First-principles data

formula	symmetry	case	method	remark	result
Co3GaGe2	P6/mmm	neutral Ge vacancy, 36-atom cell	LDA	doubtful	net spin moment of the cell 6.164 μB
Rb2MnSe2	Ibam	K substituting for Rb, 1 in 12	BEEF-vdW	not the ground state	net spin moment of the cell 30 μB; largest spin moment on one atom 4.284 μB
Sr2HgO2Br2	No. 12	neutral Hg-site vacancy, periodic cell with 28 atoms	r2SCAN	-	net spin moment of the cell 2 μB; largest spin moment on one atom 0.876 μB
tetragonal LaVO4	-	Sr-on-La substitution, 1/6 substitution	mBEEF	-	net spin moment of the cell 1 μB; largest spin moment on one atom 0.073 μB
Ga5Al3Se4S4	P3m1	Sb substituting for S (site 1 of 4), 1 in 12	rVV10	doubtful	net spin moment of the cell 0.115 μB; largest spin moment on one atom 0.021 μB
barium zinc oxide (Ba2ZnO3)	No. 15	C-on-O substitution (site 1 of 4), 1/12 substitution	GAM	-	net spin moment of the cell 2.001 μB; largest spin moment on one atom 0.833 μB
ordered Ga1.5Al0.5NP	No. 38	Hg-on-Al substitution, 1/4 substitution	r2SCAN	doubtful	net spin moment of the cell 0.189 μB; largest spin moment on one atom 0.024 μB
trigonal Na3InCl6	-	Te-on-Cl substitution, 1/24 substitution	PBEsol	-	net spin moment of the cell 1 μB; largest spin moment on one atom 0.534 μB
lanthanum cobalt platinum oxide (La2CoPtO6)	No. 14	neutral interstitial H, periodic cell with 40 atoms	optB88-vdW	-	net spin moment of the cell 11 μB; largest spin moment on one atom 2.287 μB
WMo2Se2Te4	No. 187	neutral interstitial H, periodic cell with 36 atoms	LDA	doubtful	net spin moment of the cell 0.001 μB; largest spin moment on one atom 0.000 μB
MgNi2AsO6	No. 146	neutral interstitial Cu, periodic cell with 40 atoms	HSE06	doubtful	net spin moment of the cell 13 μB; largest spin moment on one atom 1.669 μB
Nb4Pt5Sn5	P1	Zn substituting for Pt (7-fold site), 1 in 10	PBEsol	doubtful: the moment doesn't fit the electron count, so bands are partly filled on this k-mesh	net spin moment of the cell 0.744 μB; largest spin moment on one atom 0.169 μB
chalcopyrite CdGeAs2	I-42d	Zr substituting for Cd, 1 in 8	mBEEF	-	net spin moment of the cell 1.926 μB; largest spin moment on one atom 0.874 μB
magnesium cadmium selenide (Mg2CdSe3)	No. 9	As-on-Se substitution (site 3 of 3), dopant: As, 16.7%	AK13	doubtful	net spin moment of the cell 1 μB; largest spin moment on one atom 0.338 μB
Sr2FeO3F	No. 107	Ru-on-Fe substitution, 1/4 substitution	r2SCAN	-	net spin moment of the cell 4 μB; largest spin moment on one atom 3.805 μB
chalcopyrite AgAlTe2	-	Y-on-Ag substitution, 1/10 substitution	SCAN+rVV10	doubtful: the moment doesn't fit the electron count, so bands are partly filled on this k-mesh	net spin moment of the cell 1.75 μB; largest spin moment on one atom 0.548 μB
barium hafnium iron oxide (Ba2HfFeO6)	No. 225	N-on-O substitution, 1/18 substitution	HSE12s	-	net spin moment of the cell 7 μB; largest spin moment on one atom 2.046 μB
lanthanum tungsten oxide (La2W2O9)	No. 2	Gd-on-La substitution (site 1 of 2), 1/4 substitution	r2SCAN	-	net spin moment of the cell 7 μB; largest spin moment on one atom 6.753 μB
sodium molybdenum thallium fluoride (NaMoTl2F6)	No. 225	Ge-on-Tl substitution, 1/8 substitution	PBEsol	doubtful: the moment doesn't fit the electron count, so bands are partly filled on this k-mesh	net spin moment of the cell 12.1 μB; largest spin moment on one atom 1.881 μB
BaCaZnS3	Cmcm	neutral Ca interstitial, 36-atom cell	LDA	doubtful	net spin moment of the cell 0.246 μB; largest spin moment on one atom 0.026 μB
gallium fluoride (GaF3)	No. 63	neutral F-site vacancy (site 2 of 4), periodic cell with 24 atoms	r²SCAN+D4	-	net spin moment of the cell 1 μB; largest spin moment on one atom 0.078 μB
scandium gold oxide (ScAu3O6)	No. 2	Pb-on-Au substitution (site 2 of 3), dopant: Pb, 4.76%	r2SCAN	-	net spin moment of the cell 1 μB; largest spin moment on one atom 0.146 μB
Cr2Si2O7	No. 12	neutral Si-site vacancy, periodic cell with 33 atoms	PBEsol	not the ground state	net spin moment of the cell 14 μB; largest spin moment on one atom 2.218 μB
CaMg2PAs	No. 156	neutral interstitial Ca, periodic cell with 30 atoms	PBEsol	doubtful: the moment doesn't fit the electron count, so bands are partly filled on this k-mesh	net spin moment of the cell 0.628 μB; largest spin moment on one atom 0.036 μB